Simulation summary

Q: What does DFT (r2SCAN) give for carbon incorporated on the silicon sublattice complexed with carbon incorporated on the oxygen sublattice (CSi–CO) in α-quartz silicon dioxide (charge +2, C1 symmetry, atom: the other of the defect's two C, with 1 O, 1 C and 1 Si as neighbours)?
A: The largest principal self-force constant with all other atoms frozen is 65.1 eV/Å², the on-site IFC (intermediate axis, other atoms fixed) is 31.7 eV/Å² and the self-force constant along the softest principal axis with the rest of the lattice frozen is 15.8 eV/Å².

Task: estimate the DFT (r2SCAN) result for the hydrogen interstitial complexed with a substitutional boron dopant (H<sub>i</sub>–B<sub>Si</sub>) in c-silicon (charge 0, C3v symmetry, atom: the defect's B, with 1 H and 3 Si as neighbours).
Answer: largest principal self-force constant with all other atoms frozen 14.4 eV/Å², on-site IFC (intermediate axis, other atoms fixed) 14.2 eV/Å² and self-force constant along the softest principal axis with the rest of the lattice frozen 11.6 eV/Å²

Q: What does DFT (r2SCAN) give for silicon incorporated on the hafnium sublattice complexed with fluorine incorporated on the oxygen sublattice (SiHf–FO) in monoclinic hafnia (space group P2<sub>1</sub>/c, monoclinic) (charge +1, at a 3-fold site of O, C1 symmetry, atom: the defect's F, with 2 Hf, 1 O and 1 Si as neighbours)?
A: The largest principal self-force constant with all other atoms frozen is 10.1 eV/Å², the on-site IFC (intermediate axis, other atoms fixed) is 8.64 eV/Å² and the self-force constant along the softest principal axis with the rest of the lattice frozen is 3.30 eV/Å².

Task: estimate the DFT (r2SCAN) result for B on Mg's site next to F on O's site in MgO (space group Fm-3m) (charge +1, Cs symmetry, atom: the defect's B, with 3 O and 3 Mg as neighbours).
Answer: largest principal self-force constant with all other atoms frozen 20.3 eV/Å², on-site IFC (intermediate axis, other atoms fixed) 17.7 eV/Å² and self-force constant along the softest principal axis with the rest of the lattice frozen 16.6 eV/Å²

Q: What does DFT (r2SCAN) give for the fluorine interstitial complexed with the fluorine interstitial (F<sub>i</sub>–F<sub>i</sub>) in 4H-silicon carbide (space group P6<sub>3</sub>mc, hexagonal) (4H polytype, charge 0, C1 symmetry, atom: the defect's F nearest to C, with 1 C and 1 Si as neighbours)?
A: The largest principal self-force constant with all other atoms frozen is 33.4 eV/Å², the on-site IFC (intermediate axis, other atoms fixed) is 17.8 eV/Å² and the self-force constant along the softest principal axis with the rest of the lattice frozen is 2.33 eV/Å².

Task: estimate the DFT (r2SCAN) result for the hydrogen interstitial complexed with beryllium incorporated on the gallium sublattice (H<sub>i</sub>–Be<sub>Ga</sub>) in beta-gallium(III) oxide (space group C2/m, monoclinic) (charge +1, at a 4-fold site of Ga, C1 symmetry, atom: the defect's H, with 1 O as neighbours) (remark: a nearby empty level may soften the modes too much).
Answer: largest principal self-force constant with all other atoms frozen 46.6 eV/Å², on-site IFC (intermediate axis, other atoms fixed) 3.47 eV/Å² and self-force constant along the softest principal axis with the rest of the lattice frozen 1.25 eV/Å²

Q: What does DFT (r2SCAN) give for silicon incorporated on the aluminum sublattice complexed with carbon incorporated on the oxygen sublattice (SiAl–CO) in alpha-aluminum oxide (space group R-3c, rhombohedral) (charge -3, C1 symmetry, atom: the defect's C, with 1 Si and 3 Al as neighbours)?
A: The largest principal self-force constant with all other atoms frozen is 45.1 eV/Å², the on-site IFC (intermediate axis, other atoms fixed) is 33.6 eV/Å² and the self-force constant along the softest principal axis with the rest of the lattice frozen is 18.2 eV/Å².

Task: estimate the DFT (r2SCAN) result for a silicon antisite on the nitrogen site complexed with oxygen incorporated on the nitrogen sublattice (SiN–ON) in beta-silicon nitride (charge -2, C1 symmetry, atom: the defect's O, with 2 Si as neighbours).
Answer: largest principal self-force constant with all other atoms frozen 53.2 eV/Å², on-site IFC (intermediate axis, other atoms fixed) 16.5 eV/Å² and self-force constant along the softest principal axis with the rest of the lattice frozen 9.45 eV/Å²

Q: What does DFT (r2SCAN) give for Hf on Zr's site next to interstitial H in monoclinic ZrO2 (space group P21/c) (charge +1, C1 symmetry, atom: the defect's H, with 1 O and 1 Hf as neighbours)?
A: The largest principal self-force constant with all other atoms frozen is 43.1 eV/Å², the on-site IFC (intermediate axis, other atoms fixed) is 3.02 eV/Å², the self-force constant along the softest principal axis with the rest of the lattice frozen is 1.96 eV/Å² and the decrease in harmonic zero-point energy on replacing hydrogen with deuterium is 89 meV.

Task: estimate the DFT (r2SCAN) result for a vacant arsenic site complexed with nitrogen incorporated on the arsenic sublattice (VAs–NAs) in ZB gallium(III) arsenide (charge -1, C1 symmetry, atom: the defect's N, with 4 Ga as neighbours).
Answer: largest principal self-force constant with all other atoms frozen 10.8 eV/Å², on-site IFC (intermediate axis, other atoms fixed) 10.2 eV/Å² and self-force constant along the softest principal axis with the rest of the lattice frozen 8.08 eV/Å²